The (001) face of monoclinic TaNSe (space group P21/c, no. 14) (film 11.2 angstroms in thickness) was studied in PET-OMat-S (machine-learned potential), where its surface energy σ equals 0.91 J/m^2.
Within DFT-PBE, the (10-10) face of hexagonal Re3Co (space group P63/mmc, no. 194) (film 4.6 angstroms in thickness) (remark: doubtful: it includes the strain energy of another functional's geometry) is found to have a surface energy σ of 3.17 J/m^2.
Within DFT-PBEsol, the (11-20) face of hexagonal CoCu (space group P-6m2, no. 187) (film 7.4 angstroms in thickness) is found to have a surface energy σ of 2.33 J/m^2.
The (001) surface of MnNi2Ge2 (space group Cmcm) (14.4 Å film) was studied in PET-MAD-S 1.6 (machine-learned potential) (remark: doubtful), where its surface energy σ equals 0.85 J/m^2.
Within MACE-MPA-0 (machine-learned potential), the (11-20) face of rhombohedral Al2O3 (space group R-3, no. 148) (film 7.2 angstroms in thickness) is found to have a surface energy σ of 1.59 J/m^2. In experiments on Al2O3 (phase not stated), the mean surface energy is 0.905 J/m² (polycrystal).
Within DFT-PBE, the (110) face of tetragonal HfZrCN (space group P4/mmm, no. 123) (film 9.2 angstroms in thickness) is found to have a surface energy σ of 1.43 J/m^2.
Within PET-OMat-S (machine-learned potential), the (001) face of tetragonal BaMoS4 (space group I41/a, no. 88) (film 4.1 angstroms in thickness) is found to have a surface energy σ of 0.13 J/m^2.
The (11-20) surface of BeGePAs (space group R3m) (9.4 Å film) was studied in PET-OMat-S (machine-learned potential), where its surface energy σ equals 0.75 J/m^2.
Within DFT (r2SCAN), the (010) face of lautite (CuAsS) (film 7.5 angstroms in thickness) (remark: doubtful: it includes the strain energy of another functional's geometry) is found to have a surface energy σ of 0.46 J/m^2.
The (10-10) surface of K3BrI2 (space group P-3m1) (12.9 Å film) was studied in DFT-PBE, where its surface energy σ equals 0.26 J/m^2.
Within rev-vdW-DF2, the (100) face of tetragonal Co2ZrSi2 (space group I4/mmm, no. 139) (film 9.3 angstroms in thickness) (remark: doubtful: it includes the strain energy of another functional's geometry) is found to have a surface energy σ of 2.87 J/m^2.
Within WC, the (0001) face of quartz (SiO2) (space group P3221, no. 154) (film 9.1 angstroms in thickness) (remark: doubtful: it includes the strain energy of another functional's geometry) is found to have a surface energy σ of 2.41 J/m^2. Experiment gives SiO2 (quartz, P3121) a mean surface energy of 0.78 J/m² (powder).